Simulation summary

Formula, Case, Functional, Remark, Energy of the heaped or upright form less the flat-lying form [eV]
cluster of 4 Bi atoms on the clean β-Si3N4(0001) surface, unreacted with the surface, HSE06+D3(BJ)//r2SCAN+rVV10, "the same calculation in r2SCAN+rVV10 missed its lab check; the surface is metastable, as it has a lower form", -0.63
Mn_6 cluster supported on a MoTe2 monolayer, unreacted with the surface, rev-vdW-DF2, the same calculation in r2SCAN+rVV10 missed its lab check; rests on an intact structure that is metastable against reacting with the surface; its magnetic state differs between methods, -0.74
Bi_4 cluster supported on a WS2 monolayer, unreacted with the surface, rev-vdW-DF2, the same calculation in r2SCAN+rVV10 missed its lab check, -1.68
a 2-atom Sb cluster on bare rutile TiO2(110), unreacted with the surface, r2SCAN+rVV10, this method missed its lab check; depends on the slab's thickness, 0.64